{"compound": "orthorhombic AgAuSn₈", "space_group": "C222, orthorhombic", "method": "GGA-PBEsol", "electronic density of states near the Fermi level (within about 0.2 eV) [states/eV per atom]": 0.463}
{"compound": "tetragonal PtRh₂Ti₃", "space_group": "P4/mmm, tetragonal", "system": "on the lattice of Sc3Rh2Pt", "method": "DFT-LDA", "electronic density of states near the Fermi level (within about 0.2 eV) [states/eV per atom]": 1.631}
{"compound": "tetragonal Al₂CuRh", "space_group": "P4/mmm, tetragonal", "method": "HSE", "electronic density of states near the Fermi level (within about 0.2 eV) [states/eV per atom]": 0.215, "Fermi velocity averaged over the Fermi surface [10⁵ m/s]": 9.483}
{"compound": "tetragonal Ag₂AuIn", "space_group": "P4/mmm, tetragonal", "method": "MS0", "electronic density of states near the Fermi level (within about 0.2 eV) [states/eV per atom]": 0.271, "Fermi velocity averaged over the Fermi surface [10⁵ m/s]": 12.56}
{"compound": "TaNbMo6", "space_group": "P4/mmm", "system": "+2% biaxial strain in the (100) plane, other dimensions held", "method": "GGA-PBEsol", "electronic density of states near the Fermi level (within about 0.2 eV) [states/eV per atom]": 0.495, "ΔE vs. the undeformed cell [meV per atom]": 21.89, "half-trace of the in-plane stress tensor (compression negative) [GPa]": 10.65}
{"compound": "Ti2IrB2", "space_group": "P4/mbm", "method": "HSE", "electronic density of states near the Fermi level (within about 0.2 eV) [states/eV per atom]": 0.351}
{"compound": "tetragonal HgZr₅", "space_group": "P4/mmm, tetragonal", "system": "on the lattice of Zr5Zn", "method": "r²SCAN", "electronic density of states near the Fermi level (within about 0.2 eV) [states/eV per atom]": 1.246}
{"compound": "tetragonal CoGa₂", "space_group": "P4/mmm, tetragonal", "system": "+2% biaxial strain in the (110) plane", "method": "HSE", "electronic density of states near the Fermi level (within about 0.2 eV) [states/eV per atom]": 0.407, "Fermi velocity averaged over the Fermi surface [10⁵ m/s]": 7.084}
{"compound": "2H-TaS2", "space_group": "P63/mmc", "system": "-1.5% uniaxial strain along [11-20]", "method": "r²SCAN+D3(BJ)-ATM", "electronic density of states near the Fermi level (within about 0.2 eV) [states/eV per atom]": 0.747, "ΔE vs. the undeformed cell [meV per atom]": 2.585, "uniaxial normal stress (compression negative) [GPa]": -2.924}
{"compound": "NbVC", "space_group": "Cmmm", "method": "r²SCAN-L", "electronic density of states near the Fermi level (within about 0.2 eV) [states/eV per atom]": 0.635}
{"compound": "orthorhombic Ni₂Ti", "space_group": "Cmcm, orthorhombic", "system": "+2% uniaxial strain along [010], other dimensions held", "method": "WC", "remark": "doubtful: the average over energy may be far from the value at the Fermi level itself, and can even change the other way", "electronic density of states near the Fermi level (within about 0.2 eV) [states/eV per atom]": 0.913}
{"compound": "A15 AuTa₃", "system": "+1% uniaxial strain along [001], other dimensions held", "method": "GGA-PBEsol", "electronic density of states near the Fermi level (within about 0.2 eV) [states/eV per atom]": 1.476, "ΔE vs. the undeformed cell [meV per atom]": 2.118, "uniaxial normal stress (compression negative) [GPa]": 3.952}
{"compound": "tetragonal Hg₃SeSnTe₃", "space_group": "P4/mmm, tetragonal", "method": "r²SCAN", "electronic density of states near the Fermi level (within about 0.2 eV) [states/eV per atom]": 0.386}
{"compound": "ZrTiNbN3", "space_group": "P3m1", "method": "optB88-vdW", "electronic density of states near the Fermi level (within about 0.2 eV) [states/eV per atom]": 0.411}
{"compound": "orthorhombic CdRh₂Zn₃", "space_group": "Cmmm, orthorhombic", "method": "DFT-LDA", "electronic density of states near the Fermi level (within about 0.2 eV) [states/eV per atom]": 0.321}
{"compound": "tetragonal CaCdGa₃", "space_group": "I4̄m2, tetragonal", "method": "HSE", "electronic density of states near the Fermi level (within about 0.2 eV) [states/eV per atom]": 0.173}
{"compound": "orthorhombic Hf₃N₂Zr", "space_group": "Amm2, orthorhombic", "system": "on the lattice of ZrTi3N2", "method": "mBEEF", "electronic density of states near the Fermi level (within about 0.2 eV) [states/eV per atom]": 0.436}
{"compound": "rhombohedral Ba₂CoGa", "space_group": "R3m, rhombohedral", "method": "MS-B86bl", "electronic density of states near the Fermi level (within about 0.2 eV) [states/eV per atom]": 1.205}
{"compound": "A15 V3Si", "space_group": "Pm-3n", "system": "-3% uniaxial strain along [110], other dimensions held", "method": "MS-PBEl", "electronic density of states near the Fermi level (within about 0.2 eV) [states/eV per atom]": 1.386, "ΔE vs. the undeformed cell [meV per atom]": 9.284, "uniaxial normal stress (compression negative) [GPa]": -8.813}
{"compound": "orthorhombic SiV₅", "space_group": "Cmmm, orthorhombic", "method": "GGA-PBEsol", "electronic density of states near the Fermi level (within about 0.2 eV) [states/eV per atom]": 0.957, "GH [GPa]": 62.64, "modulus of elasticity (Hill average) [GPa]": 170.4, "Poisson's ratio (Voigt–Reuss–Hill average)": 0.360, "longitudinal wave velocity of the polycrystalline aggregate [km s⁻¹]": 6.841, "speed of sound (shear waves, polycrystal) [km s⁻¹]": 3.196}
{"compound": "tetragonal Pb₄PdPt", "space_group": "P4/mmm, tetragonal", "method": "GGA-PBEsol", "electronic density of states near the Fermi level (within about 0.2 eV) [states/eV per atom]": 0.514}
{"compound": "hexagonal Mg₃Y", "space_group": "P6₃/mmc, hexagonal", "system": "on the lattice of YAl3", "method": "r²SCAN", "electronic density of states near the Fermi level (within about 0.2 eV) [states/eV per atom]": 0.562}
{"compound": "AlCuN", "space_group": "P4/nmm", "system": "at 12 GPa", "method": "DFT-LDA", "electronic density of states near the Fermi level (within about 0.2 eV) [states/eV per atom]": 0.093}
{"compound": "tetragonal CuGe₂NZr", "space_group": "P4/mmm, tetragonal", "method": "mBEEF", "electronic density of states near the Fermi level (within about 0.2 eV) [states/eV per atom]": 0.314}
{"compound": "Pt2NiCuAl2", "space_group": "R3m", "system": "+4.5% shear strain between [1-100] and [11-20]", "method": "r²SCAN", "electronic density of states near the Fermi level (within about 0.2 eV) [states/eV per atom]": 0.470, "ΔE vs. the undeformed cell [meV per atom]": 0.617, "shear component of the stress tensor [GPa]": 0.248}
{"compound": "hexagonal Au₂MgZr", "space_group": "P6₃/mmc, hexagonal", "method": "HSE", "electronic density of states near the Fermi level (within about 0.2 eV) [states/eV per atom]": 0.341}
{"compound": "cubic CoNSc₃", "space_group": "Pm3̄m, cubic", "method": "r²SCAN+SOC", "remark": "doubtful", "electronic density of states near the Fermi level (within about 0.2 eV) [states/eV per atom]": 0.992, "maximum atom-resolved spin moment [μB]": 1.858, "largest absolute orbital contribution to an atom's magnetic moment [μB]": 0.069}
{"compound": "body-centered cubic V", "system": "started as bcc", "method": "GGA-PBEsol", "electronic density of states near the Fermi level (within about 0.2 eV) [states/eV per atom]": 1.748, "Fermi velocity averaged over the Fermi surface [10⁵ m/s]": 4.057}
{"compound": "orthorhombic Au₂BaCdZn", "space_group": "F222, orthorhombic", "method": "HISS", "electronic density of states near the Fermi level (within about 0.2 eV) [states/eV per atom]": 0.365}
{"compound": "Hf2TiSe4Te2", "space_group": "P3m1", "system": "+6.75% shear strain between [11-20] and [0001]", "method": "DFT-LDA", "electronic density of states near the Fermi level (within about 0.2 eV) [states/eV per atom]": 0.269}
{"compound": "rhombohedral BiEr₂Te", "space_group": "R3̄m, rhombohedral", "system": "on the lattice of Y2BiTe", "method": "PBEsol+SOC", "electronic density of states near the Fermi level (within about 0.2 eV) [states/eV per atom]": 3.767, "maximum atom-resolved spin moment [μB]": 2.297, "largest absolute orbital contribution to an atom's magnetic moment [μB]": 3.629}
{"compound": "tetragonal Co₂La₂O₃S₂", "space_group": "I4/mmm, tetragonal", "method": "WC", "remark": "not the ground state", "electronic density of states near the Fermi level (within about 0.2 eV) [states/eV per atom]": 0.418, "DOS spin polarization near EF [%]": -46.45, "maximum atom-resolved spin moment [μB]": 2.351}